Sn₂GeSi (No. 160) (at 1.5 GPa) was studied in PBEsol0, where its calculated band-gap energy equals 1.19 eV.
Within r²SCAN, RuIrCo₂ (No. 12) is found to have a calculated band-gap energy of 0.00 eV.
Within HSE06@PBE, Ga₂SeS (No. 156) (P3m1 order with 0% unlike pairs) is found to have a calculated band-gap energy of 1.88 eV.
InGa3P4 (P3m1) (on the lattice of InGa3As4) was studied in PBEsol+D3(BJ), where its calculated band-gap energy equals 0.28 eV.